formula	space group	functional	remark	E_mix (ref. InSe and GaSe, both R3m) [meV/atom]
InGa₃Se₄	Pm	LDA	doubtful: it includes the strain energy of another functional's geometry	12.20